First-principles data

## ordered Co$_{2}$Hf$_{0.5}$Zr$_{0.5}$Si$_{2}$ [C2/m], (010) face, 3.7 Å film
DFT (r2SCAN) results
average DOS within approximately ±0.2 eV of the Fermi level: 0.758 states/eV per atom

## tetragonal rutile vanadium dioxide, (001) face, 4.2 Å film
AM05 results
average DOS within approximately ±0.2 eV of the Fermi level: 0.385 states/eV per atom
spin polarization ratio near the Fermi energy: 95.29 %
max. atomic spin moment m$_{s}$: 0.570 μB

## Si2CGe [P3m1]
DFT (PBEsol) results
average DOS within approximately ±0.2 eV of the Fermi level: 0.201 states/eV per atom

## Ta-Mo compound TaMo$_{4}$ [R$\bar{3}$m]
DFT (PBEsol) results
average DOS within approximately ±0.2 eV of the Fermi level: 0.471 states/eV per atom

## Cu3Au-type ScPt$_{3}$, (111) face, 9.2 Å film
AM05 results
average DOS within approximately ±0.2 eV of the Fermi level: 0.965 states/eV per atom

## bcc gold, (001) face, 5.0 Å film
DFT (r2SCAN) results
average DOS within approximately ±0.2 eV of the Fermi level: 0.265 states/eV per atom

## 1T-tantalum diselenide [P$\bar{3}$m1], sheet, 4 layers
optB88-vdW results
average DOS within approximately ±0.2 eV of the Fermi level: 0.514 states/eV per atom

## AuGa2 [Fm-3m], (111) surface, 14.1 Å film
DFT (r2SCAN) results
average DOS within approximately ±0.2 eV of the Fermi level: 0.375 states/eV per atom